Within r²SCAN, Heusler MnCo2Si ((001)-plane biaxial strain: +1%) is found to have a min. optical phonon freq. at Γ (imag. as negative) of 264.5 1/cm. Mg5PdAl (P4/mmm) was studied in HISS, where its calculated electronic band gap equals 0.00 eV.